DFT results

Crystal & Case & Functional & Remark & log10 of the number of barrier crossings per second per free site from the gas at 1 Torr and 100 °C & log10 of the number of barrier crossings per second per free site from the gas at 1 Torr and 200 °C & log10 of the number of barrier crossings per second per free site from the gas at 1 Torr and 300 °C & log10 of the number of barrier crossings per second per free site from the gas at 1 Torr and 400 °C & log10(k/s⁻¹) from the adsorbed state at 100 °C & log10(k/s⁻¹) from the adsorbed state at 200 °C \\
\hline
α-cristobalite SiO2(101) with a single-silanol surface concentration of 4.9 × 10¹⁴ cm⁻² & reaction Ta-O-H* + GaMe3 → Ta-O-GaMe2* + CH4 (next cycle's ligand exchange; following O-H* + TaCl5 → O-TaCl4* + HCl and then O-TaCl4* + H2O → O-TaCl3(OH)* + HCl and then O-TaCl3(OH)* + H2O → O-TaCl2(OH)2* + HCl and then O-TaCl2(OH)2* + H2O → O-TaCl(OH)3* + HCl and then O-TaCl(OH)3* + H2O → O-Ta(OH)4* + HCl; the grafted Ta is bonded to one O and one OH of the surface), calculated in a cell of 1.63 square nanometers & transition-state theory on HSE06-D3(BJ)//r2SCAN+rVV10 & r2SCAN+rVV10 missed its lab check on barriers; other bonds change too & 2.5 & 1.9 & 1.5 & 1.2 & 3.0 & 5.0 \\